Simulation summary

- Zn2Pt3Ti2 (0001) (space group R-3m, rhombohedral), 6.6 Å film: r2SCAN+SOC density of electronic states g(E) within roughly 0.2 eV on either side of the Fermi level 0.527 states/eV per atom
- SnCuTi2 (space group P4/mmm, tetragonal), V_Sn⁰, 32-atom cell: GGA-PBEsol density of electronic states g(E) within roughly 0.4 eV on either side of the Fermi level 1.068 states/eV per atom
- ilmenite-type LiNbO3 (space group R-3), Fe substituting for Li, 1 in 8: r²SCAN (remark: doubtful: the run may have ended in a false, metastable or unconverged electronic or spin state) substitution energy E_sub 3.49 eV
- WNi3 (space group P63/mmc), (0001) surface, 8.4 Å film: MS-B86bl (remark: doubtful: it includes the strain energy of another functional's geometry) surface energy per unit area 2.40 J/m2
- Mo3Ta5 (110) (space group P4/mmm, tetragonal), 11.4 Å film: GGA-PBEsol electron work function 4.72 eV
- ordered Ba0.5Sr0.5F (11-20) (space group R-3m, rhombohedral), 11.0 Å film: r²SCAN calculated band gap E_g 0.00 eV
- perovskite GaYO3 (100), 11.1 Å film: HSE average distance from each atom to its closest neighbor 1.995 Å, film thickness (nucleus to nucleus) 10.04 Å, shortest interatomic distance 1.877 Å
- PtCuAl6 (space group Pmmm), Cd substituting for Al (site 1 of 3), 1 in 24: r²SCAN density of electronic states g(E) within roughly 0.4 eV on either side of the Fermi level 0.353 states/eV per atom
- FePd3Cu (space group Cmcm), (110) surface, 7.6 Å film: HSE density of electronic states g(E) within roughly 0.2 eV on either side of the Fermi level 0.280 states/eV per atom, largest single-site spin moment (m_max) 3.796 μ_B
- Pd6WMg (space group P4/mmm, tetragonal): r2SCAN+D3(BJ) density of electronic states g(E) within roughly 0.4 eV on either side of the Fermi level 0.398 states/eV per atom
- Al3In3P2As4 (space group C222, orthorhombic), Al_In⁰ (next to 2 As and 2 P), 24-atom cell, from the pure elements: rev-vdW-DF2 (remark: doubtful: it includes the strain energy of another functional's geometry) defect formation enthalpy ΔH_f -0.72 eV
- PtPd3K4Rb2Cs2Te8 (space group P1, triclinic): r²SCAN (remark: doubtful) electron effective mass 0.51 m_0
- rock-salt cadmium sulphide, Sn_S, 1 in 16: MS-PBEl (remark: doubtful) cell spin magnetic moment 2.001 μ_B, largest single-site spin moment (m_max) 0.439 μ_B
- InCs2F5 (space group P4/mmm, tetragonal), Rb_Cs, 1 in 8: r²SCAN lattice parameter along the a axis 6.626 Å, cell length c 4.240 Å, mean dopant–neighbour distance over the 10 closest atoms 3.146 Å, relative change in mean atomic volume -1.311 %
- CaMg3O4 (space group Pmmm), N substituting for O (site 2 of 3), 1 in 16: r²SCAN lattice parameter along the a axis 3.075 Å, lattice constant b 4.449 Å, cell length c 6.210 Å, mean dopant–neighbour distance over the 6 closest atoms 2.204 Å, relative change in mean atomic volume 0.983 %
- Zn4Eu2SiGe3 (space group Amm2, orthorhombic): r²SCAN density of electronic states g(E) within roughly 0.4 eV on either side of the Fermi level 0.525 states/eV per atom, spin polarization near the Fermi level 53.92 %, largest single-site spin moment (m_max) 6.504 μ_B
- PtNi3Ge4 (space group Pm): DFT-LDA density of electronic states g(E) within roughly 0.4 eV on either side of the Fermi level 0.338 states/eV per atom
- BiSn3Au3Sb2 (space group P1, triclinic): MACE-MPA-0 (machine-learned potential) VRH shear modulus G 10.54 GPa, Young's modulus E in the Hill approximation 29.60 GPa, highest Γ-point phonon frequency of the simulation cell 142.1 1/cm, ΔH_mix relative to AuSnSb (R3) and AuSnBi (R3) 0.108 meV per atom, ν (Hill average) 0.405, longitudinal acoustic velocity (polycrystalline average) 2.611 km s⁻¹
- MoTi3Si4 (010) (space group Cmc2_1, orthorhombic), 9.9 Å film: GGA-PBEsol density of electronic states g(E) within roughly 0.2 eV on either side of the Fermi level 0.752 states/eV per atom
- SnCdK2S4 (100) (space group I-42m, tetragonal), 15.4 Å film: HSE12s calculated E_g^dir 3.411 eV
- WTaS2Se2 (space group R3m, rhombohedral), As_S (next to 3 W), 5.56% As: r2SCAN+D3(BJ) lattice parameter along the a axis 3.318 Å, cell length c 37.57 Å, mean dopant–neighbour distance over the 3 closest atoms 2.537 Å, relative change in mean atomic volume 0.146 %
- GaAlN2 (space group Cm), (010) surface, 4.7 Å film: GGA-PBEsol ionization energy 5.53 eV
- Zn4HgCdS6 (space group P3m1, trigonal), H_i⁰, 36-atom cell: TASK cell spin magnetic moment 1 μ_B, largest single-site spin moment (m_max) 0.218 μ_B
- Al2Sc2La (100) (space group P4/mbm, tetragonal), 17.0 Å film: GAM density of electronic states g(E) within roughly 0.2 eV on either side of the Fermi level 1.103 states/eV per atom